{"compound": "Ra2SrSc2O6", "space_group": "I4/mmm", "method": "r2SCAN", "heat of formation [eV atom⁻¹]": -3.28}
{"compound": "MgCoO2", "space_group": "P2_1/m", "method": "r2SCAN+U", "heat of formation [eV atom⁻¹]": -2.14}
{"compound": "BaNp2F8", "space_group": "C2/m", "method": "r2SCAN", "heat of formation [eV atom⁻¹]": -4.18}
{"compound": "Au2MnAl", "space_group": "Fm-3m", "method": "r2SCAN", "heat of formation [eV atom⁻¹]": -0.37}